First-principles data

Compound; System; Theory; Remark; Result
polar o-Hf0.5Zr0.5O2 co-doped on the cation sublattice with Ba (6.25%) and Ta (12.5%); stress-free, one quasi-random Hf13Zr13Ta4Ba2O64 cell; PBEsol; -; "tr(ε^S)/3 (static, relative) 26.9; long-axis (a) static dielectric constant, strain-clamped 23.9; εb at fixed strain (static) 29.9; low-frequency dielectric constant along [001], the polar axis, at constant strain 26.8"
tetragonal (P42/nmc) Hf0.5Zr0.5O2 with Si on 6.25% of the cation sites; clamped to the polar phase's (001) plane at -1% biaxial strain, in its own lowest orientation, one quasi-random Hf15Zr15Si2O64 cell; r2SCAN; "the same calculation in r2SCAN+rVV10 missed its lab check; the tetragonal cell is distorted, and is tetragonal only on average"; "tr(ε^S)/3 (static, relative) 30.5; clamped out-of-plane static dielectric constant with the c axis lying in the film plane 34.9; ε_min^S (static, smallest principal value) 19.2; median principal value of the static relative permittivity tensor, constant strain 33.8; highest principal static k value at fixed strain 38.4"
Si-doped t-ZrO2 (P42/nmc) at 12.5% of cation sites, with dopants filling successive neighbouring cation planes perpendicular to the polar-phase c axis; stress-free, Zr28Si4O64 cell; LDA; the same calculation in r2SCAN+rVV10 missed its lab check; "tr(ε^S)/3 (static, relative) 30.0; ε_min^S (static, smallest principal value) 21.6; median principal value of the static relative permittivity tensor, constant strain 33.7; highest principal static k value at fixed strain 34.6"
perovskite polymorph of LaScO3; (110) film at 0% biaxial strain, space group P-1, pseudocubic axes a ≤ b, single domain at 0 K and fixed strain; LDA; not checked against measurements; "mean static dielectric constant ε0 30.0; out-of-plane static dielectric constant 30.3; static dielectric tensor component εaa 31.0; εb(0) 29.7; static dielectric constant along c 29.3"
La/Al co-doped CaTiO3 perovskite (3 La replacing Ca and 3 Al replacing Ti per 8 f.u.); one quasi-random cell, stress-free, space group P1, pseudocubic axes a ≤ b ≤ c, single domain at 0 K and fixed strain; PBEsol; "the same calculation in r2SCAN+rVV10 missed its lab check; the perovskite cell's tilts and polarity may come from its cation order; the cell is polar, so this may be a frozen ferroelectric's response; r2SCAN+rVV10 overestimates undoped CaTiO3's permittivity"; "mean static dielectric constant ε0 67.1; static dielectric tensor component εaa 80.6; εb(0) 74.9; static dielectric constant along c 45.9"
cation-anion co-doped m-HfO2 (P21/c), Sc on 12.5% of cation sites, F on 6.25% of anion sites; stress-free, one quasi-random Hf28Sc4O60F4 cell; HSE06; -; "tr(ε^S)/3 (static, relative) 16.3; ε_min^S (static, smallest principal value) 14.2; median principal value of the static relative permittivity tensor, constant strain 16.9; highest principal static k value at fixed strain 17.8"
Ga-doped monoclinic Hf0.5Zr0.5O2 (P21/c) with Ga on 6.25% of cation sites and charge-compensating vacancies on 1.56% of O sites; clamped to the polar phase's (111) plane at -2% biaxial strain, in its own lowest orientation, one quasi-random Hf15Zr15Ga2O63 cell; r2SCAN; "not checked against measurements; the monoclinic phase is strongly distorted"; "tr(ε^S)/3 (static, relative) 21.5; clamped static ε⊥, with the long axis at approx. 55° and the twofold axis at approx. 55° to the film normal and the normal within its acute angle 19.5; direction-averaged optical permittivity 4.64; ε_min^S (static, smallest principal value) 15.8; median principal value of the static relative permittivity tensor, constant strain 21.2; highest principal static k value at fixed strain 27.6"
polar orthorhombic (Pca21) Hf0.5Zr0.5O2 with Be on 3.12% of the cation sites and compensating vacancies on 1.56% of the O sites; stress-free, one quasi-random Zr16Hf15BeO63 cell; HSE06; -; "tr(ε^S)/3 (static, relative) 22.4; long-axis (a) static dielectric constant, strain-clamped 19.2; εb at fixed strain (static) 23.9; low-frequency dielectric constant along [001], the polar axis, at constant strain 24.0"
Sm-doped monoclinic HfO2 (P21/c) with Sm on 12.5% of cation sites and charge-compensating vacancies on 3.12% of O sites; stress-free, one quasi-random Hf28Sm4O62 cell; r²SCAN+rVV10; -; "tr(ε^S)/3 (static, relative) 17.5; ε_min^S (static, smallest principal value) 15.0; median principal value of the static relative permittivity tensor, constant strain 18.0; highest principal static k value at fixed strain 19.4"
perovskite BaTiO3 with 2 Sn for Ti in 8 formula units; one quasi-random cell, stress-free, space group Cm, pseudocubic axes a ≤ b ≤ c, single domain at 0 K and fixed strain; PBEsol; "the same calculation in r2SCAN+rVV10 missed its lab check; the cell is polar, so this may be a frozen ferroelectric's response"; "mean static dielectric constant ε0 38.4; static dielectric tensor component εaa 43.5; εb(0) 43.5; static dielectric constant along c 28.2"
tetragonal (P42/nmc) HfO2 with uncompensated vacancies on 4.69% of the O sites; stress-free, Hf32O61 cell; PBEsol; "the same calculation in r2SCAN+rVV10 missed its lab check; the cell is held, and may deform if free"; "tr(ε^S)/3 (static, relative) 77.4; ε_min^S (static, smallest principal value) 19.1; median principal value of the static relative permittivity tensor, constant strain 101.5; highest principal static k value at fixed strain 111.7"
rutile TiO2–ZrO2 with (001) superlattice ordering; 1 and 1 cation planes in turn, stress-free, space group Cmc21, the ideal rutile cell's axes a ≤ b, single domain at 0 K and fixed strain; r²SCAN+rVV10 with PBEsol's Born charges and ε∞; "this method missed its lab check; the cell is polar, so this may be a frozen ferroelectric's response; undoped rutile TiO2 comes out much too soft"; "mean static dielectric constant ε0 43.0; out-of-plane static dielectric constant 44.6; static dielectric tensor component εaa 42.2; εb(0) 42.2; static dielectric constant along c 44.6"
(La, Nb) co-doped monoclinic ZrO2 (P21/c) with 6.25% La and 6.25% Nb on the cation sites; clamped to the polar phase's (001) plane at +2% biaxial strain, in its own lowest orientation, one quasi-random Zr28La2Nb2O64 cell; r2SCAN; not checked against measurements; "tr(ε^S)/3 (static, relative) 22.7; clamped out-of-plane static permittivity, with the long and twofold axes both in the film plane 26.3; direction-averaged optical permittivity 4.90; ε_min^S (static, smallest principal value) 18.1; median principal value of the static relative permittivity tensor, constant strain 22.8; highest principal static k value at fixed strain 27.3"
calcium-doped Hf0.5Zr0.5O2 in the polar Pca2_1 phase, Ca on 3.12% of cation sites with compensating V_O on 1.56% of O sites; (111) film at +2% biaxial strain, one quasi-random Zr16Hf15CaO63 cell; r²SCAN+rVV10; not checked against measurements; "tr(ε^S)/3 (static, relative) 25.8; ε⊥ (static, normal to the film plane, fixed strain) 25.0; direction-averaged optical permittivity 4.83; long-axis (a) static dielectric constant, strain-clamped 21.4; εb at fixed strain (static) 27.2; low-frequency dielectric constant along [001], the polar axis, at constant strain 28.6"
tetragonal ZrO2 (P42/nmc); clamped to the polar phase's (101) plane at -1% biaxial strain, in its own lowest orientation; r²SCAN+rVV10; this method missed its lab check; "tr(ε^S)/3 (static, relative) 42.7; static permittivity normal to the film at fixed strain, with its fourfold axis at about 45° to the film's normal 39.3; ε_min^S (static, smallest principal value) 18.1; median principal value of the static relative permittivity tensor, constant strain 52.1; highest principal static k value at fixed strain 58.0"
tetragonal P42/nmc HfO2 with Si substituting 6.25% of the cations; clamped to the polar phase's (001) plane at -3% biaxial strain, in its own lowest orientation, one quasi-random Hf30Si2O64 cell; LDA; "the same calculation in r2SCAN+rVV10 missed its lab check; the tetragonal cell is distorted, and is tetragonal only on average"; "tr(ε^S)/3 (static, relative) 28.6; mechanically clamped static dielectric constant in the film's thickness direction, with the fourfold axis in that direction 20.9; ε_min^S (static, smallest principal value) 18.5; median principal value of the static relative permittivity tensor, constant strain 27.1; highest principal static k value at fixed strain 40.3"